crystal	space group	case	method	lower vibrational energy ħω of Br perpendicular to the migration path (host atoms fixed) [meV]	higher vibrational energy ħω of Br perpendicular to the migration path (host atoms fixed) [meV]
Ru	P6₃/mmc	bromine hopping between interstitial positions, highest saddle point for diffusion in the (001) plane, Br coordinated by 7 Ru	r2SCAN	45	48